Computed values

monoclinic GeSe2O6 [P21/c, no. 14] was studied in r2SCANh, where its formation energy equals -1.1 eV/atom. Within r2SCAN, with independent particles, orthorhombic Hf3AlO (hafnium aluminum oxide) [Cmcm, no. 63] is found to have a film's extinction coefficient k at 365 nm of 2.30 and a film's refractive index n at 365 nm of 2.51.